Computed values

* AgIrTe₂ (space group R3̄m): r²SCAN+rVV10 formation energy from the elements -0.10 eV/atom
* Ti₂WGa₂ (space group P4/mbm): DFT (r2SCAN) real part of the relative permittivity at 633 nm 6.1, absorptive part ε2 of the complex permittivity for 633 nm light 18
* La4YAs5 (space group I4/m): r²SCAN+rVV10 4p orbital population per As atom (occupied states) 4.0, occupied As 4p band center relative to the Fermi level -1.70 eV
* Cs₂RbCr₂Br₇ (space group I4/mmm): r²SCAN+U+rVV10 μ_Cr 3.69 μ_B